First-principles data

| compound | theory | remark | electron barrier [eV] | hole barrier [eV] |
|---|---|---|---|---|
| Fm-3m Au(111) on Pnma Ba3GeO(010) | r2SCAN+rVV10 with HSE06 band edges | this method failed a lab check: a barrier's change between two metals on one substrate | 0.642 | -0.0616 |
| film of Ru (0001) (P6$_3$/mmc) on BaWO$_4$ (101) (I4$_1$/a) | r2SCAN+rVV10 with HSE06 band edges | this method failed a lab check: a barrier's change between two metals on one substrate | 1.57 | 4.65 |